DFT results

* C_O near the a-Al₂O₃/a-InGaZn₄O₇ interface, within non-crystalline InGaZn₄O₇, 6.6 Å from interface no. 1: HISS (remark: one site in one model; a metastable level in HSE06; the glass itself may hold the carrier; includes a wider rearrangement of the stack; the same calculation in HSE06 missed its lab check) transition level above valence band of amorphous InGaZn4O7 (+1/0) 2.67 eV, transition level above valence band of amorphous InGaZn4O7 (0/-1) 3.23 eV, transition level above valence band of amorphous InGaZn4O7 (-1/-2) 2.55 eV
* V_O with added S near the a-HfO₂/a-InGaZn₄O₇ interface, within non-crystalline HfO₂, 0.2 Å from interface no. 1: DFT-r2SCAN (remark: one site in one model; one charge is only metastable; the passivant doesn't stay bonded at the defect; the defect moves or rebonds away from this site; includes a wider rearrangement of the stack; an unsure charge correction; its depth differs with its charge; the same calculation in HSE06 missed its lab check) transition level above valence band of amorphous InGaZn4O7 (+6/+5) 1.79 eV